Calculated properties

With r²SCAN, we obtain for Hf₂TiW₃C₂ in #156 a density of states within about 0.2 eV of the Fermi level of 0.860 states/eV per atom.

With GGA-PBEsol, we obtain for cubic V₃Si (uniaxial strain ∥ [111]: -1.5%) a density of states within about 0.2 eV of the Fermi level of 1.475 states/eV per atom, an energy relative to the unstrained cell of 1.542 meV/atom and a uniaxial stress, positive in tension of -2.880 GPa.

With SOGGA, we obtain for Nb4Co3 in P6/mmm a density of states within about 0.2 eV of the Fermi level of 0.955 states/eV per atom.

With PBEsol+SOC, we obtain for LaYMn₂Al₆ in #225 a density of states within about 0.2 eV of the Fermi level of 0.383 states/eV per atom.

Calculations on TiVCSi in #164 ([0001] axis strained by -2.4%, remaining dimensions unchanged) with LDA yield a density of states within about 0.2 eV of the Fermi level of 0.442 states/eV per atom.

With r²SCAN, we obtain for PdCuO₂ in #166 a density of states within about 0.2 eV of the Fermi level of 0.790 states/eV per atom and a mean Fermi velocity of 3.008 10⁵ m/s.

Calculations on HfVS₃Te in #156 with GGA-PBEsol yield a density of states within about 0.2 eV of the Fermi level of 0.441 states/eV per atom, a spin polarisation near the Fermi level of 69.76 % and a largest spin moment on one atom of 1.167 μB.

With LDA, we obtain for CoPt₆In in #123 (under biaxial strain of +1% in the (001) plane) (remark: not the ground state) a density of states within about 0.2 eV of the Fermi level of 1.263 states/eV per atom, a spin polarisation near the Fermi level of -29.64 %, a largest spin moment on one atom of 1.902 μB, an energy relative to the unstrained cell of 2.273 meV/atom and a mean in-plane stress, positive in tension of 2.356 GPa.

Calculations on PbS in Pm-3m (at 6 GPa) with PBEsol+D3 (remark: doubtful) yield a density of states within about 0.2 eV of the Fermi level of 0.417 states/eV per atom.

Calculations on BaAu₂Si in #194 (at the lattice parameters of BaNi₂Si) with HSE yield a density of states within about 0.2 eV of the Fermi level of 0.358 states/eV per atom.

Calculations on ReCl₆ in #162 (under biaxial strain of -1% in the (0001) plane) with r2SCAN+rVV10 yield a density of states within about 0.2 eV of the Fermi level of 0.477 states/eV per atom, a spin polarisation near the Fermi level of 99.64 %, a largest spin moment on one atom of 0.935 μB, an energy relative to the unstrained cell of 1.066 meV/atom and a mean in-plane stress, positive in tension of -0.521 GPa.

Calculations on Ba₂SrScO₆ in #225 (at 2 GPa) with GGA-PBEsol yield a density of states within about 0.2 eV of the Fermi level of 1.480 states/eV per atom.